Task: estimate the r²SCAN on HSE06 geometries result for a Pt substitutional in diamond (C) (charge +1, spin 1/2, about C3v symmetry, nucleus: C with 3 C at 1.49 to 1.52 Å and 1 Pt at 1.86 Å, 3.12 Å from the atom with the most spin, mean of 3 alike) (remark: in a test radical the isotropic part was over 25% off the all-electron value).
Answer: A_iso(¹³C) 4.36 MHz and dipolar part of the ¹³C hyperfine interaction, (A∥ − A_iso)/2 4.34 MHz

Task: estimate the rev-vdW-DF2 result for an ordered monolayer of the phosphonic acid C12H27O3P (R-PO(OH)2 → RPO3H* + ½ H2, R = dodecyl) on unmodified titanium (0001) (remark: not checked against measurements; r2SCAN+rVV10's magnetism here may be an artefact; a small difference, which magnifies errors; at one density or more, without spin, though the layer may be magnetic; at one density or more, a packing that reacted further is lower, so the layer may not last).
Answer: ΔE per added molecule (3.85 → 4.49 molecules/nm², ΔE < 0 favorable) -5.3 eV

Q: What does DFT-HSE06 give for interstitial Si in luzonite Ga3AlAs4 (P-43m) (an ordered alloy) (remark: a lower state may be missing; this method missed its lab check)?
A: The transition level ε(+2/0) measured from the VBM is 0.92 eV and the transition level ε(+2/0) measured down from the CBM is 0.75 eV.

Task: estimate the PBEsol on r²SCAN geometries result for Cd on Al's site in TiAl3 (I4/mmm) (the lowest of the inequivalent sites) (remark: not checked against measurements).
Answer: solution energy of Cd relative to bulk Cd and bulk Al 0.99 eV

Q: What does LAK on r²SCAN geometries give for an O atom (bonded to 3 Ga; 3.32 Å from the defect) at an O vacancy (charge 0; the missing O was bonded to 2 In and 2 Ga; nearest metals Ga at 1.0 Å, Ga at 2.2 Å, In at 2.2 Å, In at 2.8 Å and Ga at 3.2 Å) in amorphous In-Ga-O with In:Ga = 1:5 (remark: such values missed their lab check; a learned potential made the glass)?
A: The C_Q(¹⁷O) is 5.71 MHz.

Task: estimate the r²SCAN+rVV10 result for the (100) surface of rock salt (Fm-3m) GaN (with water at a chemical potential of -1.0 eV from a free molecule's energy at 0 K, lowest termination found) (remark: not checked against measurements).
Answer: H2O surface density 5.6 H2O per nm²

Q: What does HSE06 on r²SCAN geometries give for a Zn atom (bonded to 4 O; 2.37 Å from the defect) at interstitial H (charge -1; as a hydroxyl; nearest metals Zn at 2.4 Å, Ga at 2.4 Å, Ga at 2.4 Å, Zn at 2.5 Å and Ga at 2.6 Å) in amorphous Ga-Zn oxide (Ga:Zn = 2:1) (remark: such values missed their lab check; a learned potential made the glass; metals trap two of the electrons; includes a lasting rearrangement of the glass)?
A: The C_Q(⁶⁷Zn) is -35.3 MHz.

Q: What does DFT-r2SCAN give for Br at a vacancy trap on the Rh sublattice of RhSi (Pnma) (Br coordinated by 6 Si and 1 Rh) (remark: rough, from a coarse k-mesh)?
A: The relaxation volume is 13.7 Å3.